Crystal  Space group  Case  Functional  Remark  Result
melt-quenched amorphous InGaZnO4 (quench rate 3 K/ps)  -  Ga atom (with a share of the trapped electrons; neighbours O at 1.88, 1.89 and 1.92 Å; nearest metal Ga at 2.60 Å; 1.68 Å from the defect) at an O vacancy with one H 3.7 Å away (charge -1; as H on metal; the missing O was bonded to 1 In, 1 Ga and 2 Zn; the metals nearest to the vacant site are Ga at 1.2 Å, Ga at 1.7 Å, Ga at 2.8 Å, Zn at 3.0 Å and In at 3.3 Å)  LAK on r2SCAN geometries  such values missed their lab check; a learned potential made the glass; it may ionize in a larger cell; metals trap two of the electrons, and in HSE06 such forms are almost never as stable as charge +1  ⁷¹Ga NMR quadrupolar coupling parameter C_Q -21.1 MHz; quadrupole asymmetry parameter η 0.48
zinc-blende ZnS(110) with 1 ML of H2S (one per surface Zn), one-third dissociated into SH and H  -  band of the S-H stretch of weakly hydrogen-bonded SH bonded to three Zn (one mode per cell) at the reacting site before the step S-H* + HfCl4 → S-HfCl3* + HCl, cell area 1.2 nm²  rev-vdW-DF2  -  band position (harmonic approximation) 2442 cm-1
the reaction MoF6* → MoF5* + F* on Mo(321) precovered with 5.4 CH3 per nm²  -  1.11 nm² cell  harmonic transition-state theory on RPBE//rev-vdW-DF2  it may split as it lands; may be too fast, as any rise to the separated fragments isn't counted; further bonds break past the saddle  log10 k_f(200 °C) in s⁻¹ 12.5; log10 k_f(300 °C) in s⁻¹ 12.5; log10 k_f(400 °C) in s⁻¹ 12.5
gas-phase dissociation NMe2⁺ (rearranged) → NMe⁺ (rearranged) + CH3  -  parent molecule: dimethylaminyl radical  ωB97M-V//ωB97X-D3(BJ)  not checked against measurements  dissociation energy at 0 K 4.89 eV
a-InGaZnO (In:Ga:Zn = 2:1:3)  -  O atom (of a hydroxyl; neighbours Ga at 2.04 Å (which has 5 O), Zn at 2.17 Å (6 O), In at 2.36 Å (5 O); H at 0.972 Å; 0.97 Å from the defect) at interstitial H (charge +1; as a hydroxyl; nearest metals Ga at 2.5 Å, In at 2.5 Å, Ga at 2.8 Å, Zn at 2.9 Å and In at 2.9 Å)  r²SCAN  such values missed their lab check; a learned potential made the glass  C_Q(¹⁷O) -6.57 MHz; quadrupole asymmetry parameter η 0.57
monoclinic zirconia  -  Pt(Zr), charge -1, spin 1/2, about C1 symmetry, nucleus: Zr with 7 O at 1.99 to 2.32 Å, 3.97 Å from the atom with the most spin  HSE06  hardly checked against measurements for such a metal; this charge is never the stable one; the isotropic part lacks core polarization  axial hyperfine parameter b of ⁹¹Zr (defined by A∥ = a + 2b) -1.28 MHz
amorphous Ga-Zn-O with Ga:Zn = 1:5  -  O atom (bonded to 2 Ga and 1 Zn; 3.31 Å from the defect) at an O vacancy with one H 2.5 Å away (charge -1; as H on metal; the missing O was bonded to 1 Ga and 3 Zn; the metals nearest to the vacant site are Ga at 1.6 Å, Zn at 1.6 Å, Zn at 1.7 Å, Zn at 2.5 Å and Ga at 3.2 Å)  HSE06 on r2SCAN geometries  such values missed their lab check; a learned potential made the glass; metals trap two of the electrons, and in HSE06 such forms are almost never as stable as charge +1  C_Q(¹⁷O) 5.33 MHz
SiBr2CH3(ads) → SiBrCH3(ads) + Br(ads) on tetragonal MoSi2(110) (Mo/Si termination)  -  -  r2SCAN+rVV10//rev-vdW-DF2  the same calculation in rev-vdW-DF2 missed its lab check; no saddle, and the path may rise further  barrier along the proposed path, relative to the adsorbed reactant 0.15 eV
2H-aluminum nitride  -  (Hf(Al) + C(N)) complex, charge +1, spin 1/2, about C3v symmetry, nucleus: Al with 4 N at 1.89 Å, 4.26 Å from the atom with the most spin, mean of 6 alike  r2SCAN on HSE06 geometries  the isotropic part lacks core polarization  isotropic hyperfine parameter a for ²⁷Al 0.00 MHz; ²⁷Al anisotropic hyperfine constant b (A∥ = a + 2b) 0.60 MHz
β-Si3N4(0001) with 6.0 NH2 and 6.0 NH per nm²  -  etch step (*N)2(*NH)ZrF + HF(g) → (*N)2ZrF2···*NH2 (HF adding across the Zr-N back bond (to *NH); Zr in place of the reacting Si atom; the site also has a dative bond to *NH), 1.50 nm² cell  HSE06-D3(BJ)//r2SCAN+rVV10 with a ωB97M-V cluster correction  r2SCAN+rVV10 missed its lab check on barriers  E_act (measured from the beginning of the reaction pathway) 0.61 eV; E(TS) − E(separated reactants) -0.09 eV; backward barrier 1.61 eV; overall E_a (max. rise from any state to a later state) 0.61 eV
shorted FeCAP made of (111)-oriented Pca21 Hf0.5Zr0.5O2 and Ru(0001) electrodes  -  6 cation planes thick, ordered alloy, hcp Ru strained to fit the film, single domain, polarization counted from cubic fluorite, with Ga in place of all the outermost cations and 1/2 O removed for each outermost cation at its top interface, at the top electrode  PBEsol with a finer k-mesh on r2SCAN+rVV10 geometries  the same calculation in r2SCAN+rVV10 missed its lab check; an interface reacted; includes any change in the interface's bonding  Φ_n(P away from electrode) − Φ_n(P toward electrode) -0.47 eV
Ag substituting for one Ti atom at a depth of 0.2 Å in Si/Ti-terminated Ti5Si3(0001)  -  -  r2SCAN+rVV10 on rescaled rev-vdW-DF2 geometries  the same calculation in rev-vdW-DF2 missed its lab check on pure metals; the slab may have a lower magnetic state  energy to replace one titanium atom with silver using the elemental solids as reservoirs 0.71 eV
gas-phase formation of Sc(CH3S)Cl2 and HCl from ScCl3 and CH3SH by protonolysis  -  -  PBE0-D3(BJ)//ωB97X-D3(BJ)  the same calculation in ωB97M-V missed its lab check on transition metals' reaction enthalpies  enthalpy change from reactants to products at 298 K 69.0 kJ/mol
threefold-coordinated In atom (two P neighbors, one O neighbor, one dangling bond) near the HfO2/In-terminated InP(001) interface  -  0.9 Å into the InP from interface 2, the lower cation-terminated (001) face of InP against HfO2, total charge 0, reaction: among the atoms of In• + HF, a step that breaks F-H and forms In-H and Hf-F  r²SCAN  one path at one site in one model; a more direct path may be much lower; an end point may not be fully relaxed; only H's modes are counted; not checked against measurements  ZPE correction to the forward barrier (H) -0.163 eV; ΔZPE of the forward barrier for D -0.115 eV; zero-point energy correction to the reverse barrier for hydrogen -0.030 eV; ΔZPE of the reverse barrier with deuterium -0.021 eV; zero-point energy correction to the reaction energy, with hydrogen -0.133 eV; zero-point energy contribution to ΔE of reaction, with deuterium -0.094 eV
elementary step CCHCHCHCCHCHC* + O* → CCHCHCCCHCHC* + OH* on Pt(111)  -  -  harmonic transition-state theory on optB88-vdW//rev-vdW-DF2  the same calculation in rev-vdW-DF2 missed its lab check on barriers  log₁₀(k_1/s⁻¹), forward step, per site with θ = 1 for each adsorbed reactant, T = 200 °C 3.4; log₁₀(k_1/s⁻¹), forward step, per site with θ = 1 for each adsorbed reactant, T = 300 °C 5.1; log₁₀(k_1/s⁻¹), forward step, per site with θ = 1 for each adsorbed reactant, T = 400 °C 6.3; lg(k_rev/s⁻¹) at 300 °C, site-normalised, unit coverages 4.0
diamond-cubic Ge  Fd-3m  vacancy of Ge next to interstitial Li, net spin 1 μB at charge -2 and 0 μB at charge -3  r2SCAN + one-dimensional multiphonon theory with HSE06 coupling  less sure for a partly filled level; the carrier changes its orbital on the way; depends on the cell's size; from an extrapolated curve; other routes probably dominate; such values missed their lab check badly, and real capture can be far faster  hole capture cross-section σ_p at room temperature via direct multiphonon emission, defect charge q = -3 before capture 2.9e-23 cm²